Calculations on Sb substituting for W in D019 WIr3 [P63/mmc] (16.7% Sb) with DFT (LDA) yield a density of states within about 0.4 eV of the Fermi level of 0.553 states/eV per atom. Calculations on the neutral Pt vacancy (VPt) (5-fold site) in Ca2Pt3AlGe4 [No. 115] (30 atoms per supercell) with r2SCAN+SOC yield a density of states within about 0.4 eV of the Fermi level of 0.366 states/eV per atom.